First-principles data

Compound, Case, Theory, Remark, Initial-state ΔBE(Ga 1s) vs. the Ga mean in the defect-free film [eV], Initial-state ΔBE(Ga 1s) vs. the same atom without the defect [eV]
non-crystalline In-Ga oxide of metal composition In:Ga = 1:5, "Ga atom (bonded to 4 O; 3.92 Å from the defect) at an O vacancy holding one H (charge -1; as H on metal; the missing O was bonded to 3 Ga; nearest metals Ga at 1.6 Å, In at 1.8 Å, Ga at 2.1 Å, Ga at 3.1 Å and Ga at 3.4 Å)", r2SCAN, "not checked against measurements; a learned potential made the glass; metals trap two of the electrons, and in HSE06 such forms are almost never as stable as charge +1; without the cell's charged background, about 0.2 eV higher per unit of positive charge; with the core hole its sign may differ", 0.05, 0.10